Calculated properties

r2SCAN predicts that MnP-type AsFe in Pnma (-1.2% isotropic strain within the (010) plane) has a magnetic moment of 0.0 μB per atom.
revPBE gives Mn3Zn2In in P4/mmm (on the lattice of Mn3Zn2Al) a magnetic moment of 1.4 μB per atom.
PBE+U predicts that O6Rh3V in Cmmm has a magnetic moment of 0.3 μB per atom.
LDA predicts that Co3Fe2Pt3 in P4mm (-1% [100] uniaxial strain) has a magnetic moment of 1.4 μB per atom.
rev-vdW-DF2 gives Ge2SbTe5V in P3m1 ((0001) in-plane biaxial strain of +1.6%, no out-of-plane cell relaxation) a magnetic moment of 0.2 μB per atom.
r2SCAN predicts that Fe3Te3Tl in P63/m (+2% [0001] uniaxial strain) has a magnetic moment of 1.0 μB per atom.
PBE+U predicts that BCGd3Pd7 in P63/mmc has a magnetic moment of 1.8 μB per atom.
PBE predicts that CrNaNbS4 in P2/m has a magnetic moment of 0.4 μB per atom.
PBE gives Co2Ni3RuSi3 in Amm2 (with the lattice vectors of RuPd2Ni3Si3) a magnetic moment of 0.2 μB per atom.
PBE gives MnO8Pt3 in C2/m (+1.5% isotropic strain within the (001) plane) a magnetic moment of 0.3 μB per atom.
rVV10 gives Pb2CoMgO4 in P4/mmm a magnetic moment of 0.1 μB per atom.
SCAN gives BaYAgCuO5 in P4mm (+0.5% biaxial strain in the (001) plane) a magnetic moment of 0.1 μB per atom.
LDA predicts that FeLi2Te2 in P-4m2 (-0.5% isotropic strain within the (001) plane) (remark: not the ground state) has a magnetic moment of 0.8 μB per atom.
r2SCAN gives BiLiReSb in I4/mmm a magnetic moment of 0.1 μB per atom.
PW91 gives InMn6Sb in P-6m2 (FM ordering) a magnetic moment of 1.3 μB per atom.
r2SCAN gives Fe2O9Tl14 in P3 a magnetic moment of 0.4 μB per atom.
PBEsol gives O2Sm2Te in I4/mmm a magnetic moment of 2.0 μB per atom.
PBEsol predicts that Co3Fe13 in P4/mmm has a magnetic moment of 2.2 μB per atom.
HSE06 predicts that O4TaV in P-4m2 (at 4.5 GPa) has a magnetic moment of 0.3 μB per atom.
LDA predicts that Cr2LaO6Y in P4/mmm (remark: not the ground state) has a magnetic moment of 0.6 μB per atom.
optB88-vdW gives Fe4STe3 in Pmm2 (+2% biaxial strain in the (100) plane, other dimensions held) (remark: doubtful) a magnetic moment of 0.5 μB per atom.
r2SCAN gives AgFeOS in R3m a magnetic moment of 0.9 μB per atom.
BLYP predicts that Ca2MgNiO6 in P4/mmm has a magnetic moment of 0.1 μB per atom.
SCAN gives CoNi2Pd in I4/mmm a magnetic moment of 1.0 μB per atom.
PBEsol predicts that CoFe2Mn in C2/m (sheared by +3.38% between the [100] and [010] axes) (remark: doubtful) has a magnetic moment of 0.5 μB per atom.
PBEsol predicts that O4TiV in I-4m2 (uniaxially strained by +3.6% along [001], zero transverse strain) has a magnetic moment of 0.2 μB per atom.
PBE+U gives GdIn2Ru4Sn4 in I-42m a magnetic moment of 0.0 μB per atom.
rev-vdW-DF2 predicts that AuFeOS in R3m (-1.2% isotropic strain within the (0001) plane) has a magnetic moment of 0.5 μB per atom.
r2SCAN gives Co2FeMn in P2/m a magnetic moment of 2.5 μB per atom.
LDA predicts that Pt3Se8V in P-3m1 (+2% [1-100] uniaxial strain) has a magnetic moment of 0.1 μB per atom.
r2SCAN gives Ni4O5 in Cmcm a magnetic moment of 0.7 μB per atom.
PBE predicts that Fe4NbTi in F-43m (with the lattice vectors of ZrNbFe4) (remark: doubtful) has a magnetic moment of 1.0 μB per atom.